PET-MAD-S 1.6 (machine-learned potential) run on tetragonal NbP (I4₁md, no. 109), (110) facet, slab thickness = 3.5 Å finished: surface energy = 2.19 J/m2
PW91 run on rock-salt TiN (Fm-3m), (001) surface, 10.6 Å film (remark: doubtful: it includes the strain energy of another functional's geometry) finished: surface energy = 1.28 J/m2
DFT-PBEsol run on arsenopyrite FeAsS, (010) facet, slab thickness = 8.4 Å (remark: doubtful) finished: surface energy = 1.47 J/m2
PBE+rVV10L run on trigonal PtSTe (P3m1, no. 156), (112̄0) facet, slab thickness = 5.8 Å (remark: doubtful: it includes the strain energy of another functional's geometry) finished: surface energy = 0.93 J/m2
PET-MAD-S 1.6 (machine-learned potential) run on trigonal In₃AlP₄ (P3m1, no. 156), (112̄0) facet, slab thickness = 4.1 Å finished: surface energy = 0.59 J/m2
r²SCAN+D3(BJ) run on beta-LiAl, (110) facet, slab thickness = 11.2 Å finished: surface energy = 1.00 J/m2
PET-OMAD-S (machine-learned potential) run on orthorhombic TiCuAl₂ (Pmn2₁, no. 31), (100) facet, slab thickness = 4.1 Å finished: surface energy = 1.68 J/m2
DFT-PBE run on IrCoSi4 (P4/mmm), (101) surface, 12.8 Å film finished: surface energy = 1.09 J/m2
DFT-PBEsol run on monoclinic Pd₄GeSi (C2/m, no. 12), (100) facet, slab thickness = 9.9 Å finished: surface energy = 1.14 J/m2
DFT (LDA) run on Ga3Al2Sb5 (R3m), (11-20) surface, 4.4 Å film (remark: doubtful: it includes the strain energy of another functional's geometry) finished: surface energy = 0.55 J/m2
PET-OMAD-S (machine-learned potential) run on InGaBi2 (P3m1), (11-20) surface, 9.4 Å film finished: surface energy = 0.27 J/m2
SevenNet-l3i5 (machine-learned potential) run on trigonal CrMoCN (P3m1, no. 156), (112̄0) facet, slab thickness = 5.6 Å finished: surface energy = 1.93 J/m2